Simulation summary

With LDA, we obtain for PtSi<sub>4</sub>C<sub>4</sub>Sn [P3m1, No. 156] (+0.5% biaxial strain in the (11-20) plane) a near-Fermi-level density of states (DOS, window half-width ≈ 0.2 eV) of 0.150 states/eV per atom. With r2SCAN+D3(BJ), we obtain for Zr<sub>2</sub>TaSe<sub>4</sub>Te<sub>2</sub> [C2/m, No. 12] (remark: doubtful) a near-Fermi-level density of states (DOS, window half-width ≈ 0.2 eV) of 0.362 states/eV per atom. With HSE06, we obtain for ordered Hf<sub>0.75</sub>Ti<sub>0.25</sub>P [P3m1, No. 156] (at 5 GPa) a near-Fermi-level density of states (DOS, window half-width ≈ 0.2 eV) of 0.197 states/eV per atom. With SCAN+rVV10, we obtain for Ca<sub>2</sub>Mg<sub>3</sub>La [P4/mmm, No. 123] a near-Fermi-level density of states (DOS, window half-width ≈ 0.2 eV) of 0.948 states/eV per atom.